Calculations on a (11-20) slab of In3Al2P5 (indium aluminum phosphide) [R3m] (4.0 Å thick film) with PBE yield a CBM depth below vacuum of 3.5 eV.